Simulation summary

DFT-r2SCAN predicts that scandium trialuminide [Pm-3m] (L1₂ structure, uniaxial deformation normal to (100) with the transverse lattice parameters held fixed) has a bond length d of the most stretched Al–Al pair at a tensile strain of 0% of 2.887 Å, a bond length d of the most stretched Al–Al pair at a tensile strain of 1.2% of 2.904 Å, a bond length d of the most stretched Al–Al pair at a tensile strain of 3% of 2.931 Å, a bond length d of the most stretched Al–Al pair at a tensile strain of 6% of 2.975 Å, a bond length d of the most stretched Al–Al pair at a tensile strain of 9% of 3.020 Å and a bond length d of the most stretched Al–Al pair at a tensile strain of 12% of 3.065 Å. DFT-r2SCAN predicts that Cd substituting for Al at the Σ7 (321)[-111] symmetric tilt grain boundary in fcc Al (one Cd atom per 0.30 nm² of boundary, pulled along its normal at 0 K with the lateral lattice held, 52-site bicrystal 4.9 Å across at its narrowest with boundaries 14 Å apart, strain counted from the clean bicrystal's length) has a d(Al–Al) of the most-stretched pair at ε = 0% of 3.00 Å and a distance from the center of the largest void to the nearest nucleus at 0% strain of 2.2 Å. DFT-r2SCAN predicts that PtAl2 [Fm-3m] (fluorite-type structure, in shear on (001) along [110], other stresses relaxed) (remark: past the first instability in r2SCAN) has a d(Al–Al) (most elongated Al–Al bond, shear strain γ = 31.5%) of 3.498 Å, a d(Al–Al) (most elongated Al–Al bond, shear strain γ = 35%) of 3.540 Å, a d(Al–Al) (most elongated Al–Al bond, shear strain γ = 38.5%) of 3.582 Å, a d(Al–Al) (most elongated Al–Al bond, shear strain γ = 42%) of 3.607 Å and a d(Al–Al) (most elongated Al–Al bond, shear strain γ = 42.9%) of 3.624 Å.